PBEsol+DMFT predicts that MnCo4AgTe8 [F-43m] has a largest lasting moment of a d shell in the paramagnet of 3.851 μB and a largest instantaneous moment of a d shell of 3.947 μB.
PBEsol+DMFT gives the (110) surface of AlRuCrHf [F-43m] (11.0 Å thick film) a largest lasting moment of a d shell in the paramagnet of 3.715 μB and a largest instantaneous moment of a d shell of 3.908 μB.
PBEsol+DMFT gives an oxygen-on-boron substitution in Cr23C6-type Al3Co20B6 (1 out of 6) a largest lasting moment of a d shell in the paramagnet of 0.861 μB and a largest instantaneous moment of a d shell of 1.619 μB.
PBEsol+DMFT gives an arsenic-on-manganese substitution in AlB2-type MnB2 (1 out of 8) (remark: not the ground state) a largest lasting moment of a d shell in the paramagnet of 2.582 μB and a largest instantaneous moment of a d shell of 3.037 μB.
PBEsol+DMFT gives Ti2MgC [R3m] a largest lasting moment of a d shell in the paramagnet of 0.120 μB, a largest instantaneous moment of a d shell of 1.592 μB and a mass enhancement of the quasiparticles of 1.119.
PBEsol+DMFT gives PdPtGe [I-4m2] a largest lasting moment of a d shell in the paramagnet of 0.000 μB, a largest instantaneous moment of a d shell of 0.755 μB and a mass enhancement of the quasiparticles of 1.011.
PBEsol+DMFT gives a manganese-on-cadmium substitution in CdSiP2 [I-42d] (1 out of 10) a largest lasting moment of a d shell in the paramagnet of 4.702 μB and a largest instantaneous moment of a d shell of 4.736 μB.
PBEsol+DMFT predicts that CrCoMgS4 [Imma] has a largest lasting moment of a d shell in the paramagnet of 3.069 μB and a largest instantaneous moment of a d shell of 3.287 μB.
PBEsol+DMFT gives a neutral vacant hafnium site in AlFe2Hf [P4/mmm] (32-atom host supercell) a largest lasting moment of a d shell in the paramagnet of 1.215 μB and a largest instantaneous moment of a d shell of 2.072 μB.
PBEsol+DMFT predicts that the (110) surface of FeCrSb4 [P2/m] (11.1 Å thick film) has a largest lasting moment of a d shell in the paramagnet of 4.008 μB and a largest instantaneous moment of a d shell of 4.137 μB.
PBEsol+DMFT predicts that Ti substituting for V in VMo2CrN4 [P3m1] (1 in 4) has a largest lasting moment of a d shell in the paramagnet of 0.743 μB and a largest instantaneous moment of a d shell of 2.026 μB.
PBEsol+DMFT predicts that the (10-10) surface of Ga4NiCo2Ir [R-3m] (3.6 Å thick film) has a largest lasting moment of a d shell in the paramagnet of 1.132 μB, a largest instantaneous moment of a d shell of 1.652 μB and a mass enhancement of the quasiparticles of 2.977.
PBEsol+DMFT gives Pt2CoFe5 [I4/mmm] a largest lasting moment of a d shell in the paramagnet of 2.043 μB and a largest instantaneous moment of a d shell of 2.518 μB.
PBEsol+DMFT gives the (100) surface of Sn2Rh2Sr [I4/mmm] (8.8 Å thick film) a largest lasting moment of a d shell in the paramagnet of 0.070 μB, a largest instantaneous moment of a d shell of 1.139 μB and a mass enhancement of the quasiparticles of 1.086.
PBEsol+DMFT predicts that NiPd4Co3 [P-6m2] has a largest lasting moment of a d shell in the paramagnet of 1.812 μB and a largest instantaneous moment of a d shell of 2.011 μB.
PBEsol+DMFT predicts that Ta substituting for Al in monoclinic AlNbO4 [C2/m] (1 in 6) has a largest lasting moment of a d shell in the paramagnet of 0.777 μB and a largest instantaneous moment of a d shell of 1.508 μB.
PBEsol+DMFT gives a titanium-on-vanadium substitution in GaCoRuV [F-43m] (1 out of 8) a largest lasting moment of a d shell in the paramagnet of 0.580 μB and a largest instantaneous moment of a d shell of 1.789 μB.
PBEsol+DMFT predicts that Rh2SrO6 [P-31m] has a largest lasting moment of a d shell in the paramagnet of 0.468 μB and a largest instantaneous moment of a d shell of 1.542 μB.
PBEsol+DMFT gives NaCl-type CoC a largest lasting moment of a d shell in the paramagnet of 0.141 μB, a largest instantaneous moment of a d shell of 1.406 μB and a mass enhancement of the quasiparticles of 1.250.
PBEsol+DMFT gives the (110) surface of AlNiLaMg [Cmc21] (4.0 Å thick film) a largest lasting moment of a d shell in the paramagnet of 0.036 μB, a largest instantaneous moment of a d shell of 0.939 μB and a mass enhancement of the quasiparticles of 1.040.
PBEsol+DMFT gives neutral aluminum on the tin site (site 3 of 4) in Sn5AlMn6Zr [P-6m2] (39-atom host supercell) a largest lasting moment of a d shell in the paramagnet of 2.247 μB and a largest instantaneous moment of a d shell of 2.816 μB.
PBEsol+DMFT gives an aluminum-on-nickel substitution in In2Ni3Se2 shandite (1 out of 12) a largest lasting moment of a d shell in the paramagnet of 0.085 μB and a largest instantaneous moment of a d shell of 0.984 μB.
PBEsol+DMFT gives a neutral vacant iridium site (8-fold site) in Ir3FeHf4 [I4/mmm] (32-atom host supercell) a largest lasting moment of a d shell in the paramagnet of 1.333 μB and a largest instantaneous moment of a d shell of 2.014 μB.
PBEsol+DMFT gives Mn2LaBaS5 [P4/mmm] (remark: not the ground state) a largest lasting moment of a d shell in the paramagnet of 4.016 μB and a largest instantaneous moment of a d shell of 4.124 μB.